Compound	Symmetry	System	Functional	Remark	Result
HfZrSi2O8	Pm	neutral Si vacancy (V_{Si}) (site 2 of 2), 24-atom cell	HSE	-	calculated widest gap near the Fermi level 2.665 eV; calculated gap between filled and empty levels 0.482 eV; net spin moment of the cell 4 μB; largest spin moment on one atom 1.192 μB
Fe2PtPd	Pmmm	(110) facet, 6.6 Å film	EAM (force field)	-	surface energy 2.00 J/m2
GaAl3As3Sb	Cm	(010) facet, 6.1 Å film	PBE0@PBE	doubtful: the step to a band edge, which was taken from another method's bands, may not hold here	calculated band gap 1.33 eV
TiMoSi2	Pmn2_1	-	GGA-PBE	-	density of states within about 0.2 eV of the Fermi level 0.464 states/eV per atom